Calculated properties

hexagonal La2O3 in P-3m1, F on O's site next to a vacancy of La, in its lowest form at each charge
functional: HSE06
remark: not checked against measurements
shift of the defect formation energy on +1.5% hydrostatic volume change, q = -4, Fermi level pinned at the valence band maximum: -170 meV
ΔE_form (-2% biaxial strain, (001) plane, q = -4, EF at VBM): 142 meV
ΔE_form (+2% biaxial strain, (001) plane, q = -4, EF at VBM): -791 meV
change in defect formation energy at -1% strain under uniaxial stress along [100] for charge state -4, most favorable orientation, Fermi level at the VBM: -119 meV
change in defect formation energy at +1% strain under uniaxial stress along [100] for charge state -4, most favorable orientation, Fermi level at the VBM: -121 meV

InGaZnO4 (indium gallium zinc oxide) in P2/m, tungsten–zinc complex (W_In–Zn_Ga), cation-ordered structure, lowest-energy configuration for each charge state
functional: HSE06
remark: the supercell may bias an open shell's anisotropy; a charge isn't stable at this strain; not checked against measurements
change in defect formation energy at +1.5% volumetric strain under hydrostatic deformation, charge state 0: -14 meV
strain-induced shift in formation energy under +2% in-plane biaxial strain on (001), charge state q = 0: 46 meV

α-Al2O3, substitutional zinc impurity at the aluminum site (Zn_Al), energetically preferred configuration in each charge state
functional: HSE06
remark: the supercell may bias an open shell's anisotropy; it may have changed its form; not checked against measurements
change in defect formation energy at +1.5% volumetric strain under hydrostatic deformation, charge state 0: -119 meV
strain-induced shift in formation energy under +2% in-plane biaxial strain on (001), charge state q = 0: -321 meV

diamond cubic Si in Fd-3m, O on Si's site, in its lowest form at each charge
functional: HSE06
shift of the defect formation energy on +1.5% hydrostatic volume change, q = +1, Fermi level pinned at the valence band maximum: 36 meV
change in defect formation energy at +1% strain under uniaxial stress along [110] for charge state +1, most favorable orientation, Fermi level at the VBM: 19 meV

HfZrO4 (hafnium zirconium oxide) in Pc, tungsten–vacancy complex (W_Hf–Vac_Hf), ordered alloy, ground-state structure in each charge state
functional: HSE06
remark: the supercell may bias an open shell's anisotropy; it may have changed its form; not checked against measurements
shift of the defect formation energy on +1.5% hydrostatic volume change, q = -3, Fermi level pinned at the valence band maximum: -193 meV
ΔE_form (+2% biaxial strain, (001) plane, q = -3, EF at VBM): -328 meV
ΔEf (q = -3, EF = E_VBM) at +1% strain under uniaxial stress along [100]: -38 meV